First-principles data

1. (112̄0)-oriented rhombohedral Hg-Sn-Bi compound HgSnBi₂ surface (R3̄m), 6.6 Å thin film: HSE12 (remark: doubtful: it includes the strain energy of another functional's geometry) specific surface energy 0.3 J/m2
2. monoclinic Ga₂In₂TeS₅ (Cm): rev-vdW-DF2 median of the energy distribution of optical transitions 4.624 eV, E_mix (ref. InGaS₃ and InGaTe₃, both Cmc21) 13.99 meV atom⁻¹, hole conductivity effective mass (directional harmonic mean) 0.489 m_0